Computed values

Within optPBE-vdW, GaTa2C (R3m) is found to have a formation energy of -0.53 eV atom⁻¹.

Within PBEsol, CdFrI3 (C2/m) is found to have a minimum optical phonon frequency ω_min at the Γ point (imaginary modes negative) of 15.90 cm-1.

Within r2SCAN+rVV10, GeSb2Te4 (R3m) is found to have a unit-cell parameter a of 4.223 Å and a unit-cell edge length c of 42.87 Å.

Within GW (G0W0 from r2SCAN), a neutral O vacancy (site 1 of 2) in CdO (Pmmn) (24-atom cell) (remark: doubtful: the k-mesh, or the interpolation on it, may be too coarse) is found to have a calculated largest eigenvalue gap in the neighborhood of the Fermi level of 0.932 eV and a calculated occupied-unoccupied gap of 0.932 eV. In the lab, CdO (Fm-3m) shows an optical gap of 2.29 eV (polycrystal, direct, Burstein-shifted, electron concentration 0.9 to 1.6e20 cm-3, photocurrent quantum yield spectra).

A (11-20) slab of SnGa2Au2Sr (thickness ~9 Å, Cd replacing the outermost Au atoms) was studied in HSE06, where its electronic density of states near the Fermi level (within about 0.2 eV) equals 0.339 states/eV per atom.

Within B3LYP, HgCd5S3Se3 (Cm) is found to have a calculated band gap of 1.63 eV.

Ta6V2HfC6 (Immm) was studied in PBEsol, where its average volume per atom equals 12.4 Å3/atom.

Ti3Zr3SiAs2 (P-62m) was studied in r2SCAN, where its calculated band gap equals 0.00 eV.